{"compound": "(100)-oriented Si0.5Ge0.5 with a 2×1 surface whose dimer atoms each carry one H", "system": "etch step (*Ge)2(*SiH)Ge• + NF3(g) → (*Ge)2(*SiH)GeF + NF2(g) (the dangling bond taking F from NF3), lateral cell size: 1.22 nm²", "method": "r²SCAN+rVV10", "remark": "one random arrangement of the alloy", "length of the newly formed Ge–F bond in the product [Å]": 1.77}
{"compound": "Ge(100)-2×1 with the dangling bond of every dimer atom saturated by one H", "system": "etch step (*Ge)2(*GeH)GeCl + HF(g) → (*Ge)2GeClF + *GeH2 (HF breaking the Ge-Ge dimer bond), lateral cell size: 1.28 nm²", "method": "r²SCAN+rVV10", "length of the newly formed Ge–F bond in the product [Å]": 1.77, "length of the newly formed Ge–H bond in the product [Å]": 1.52}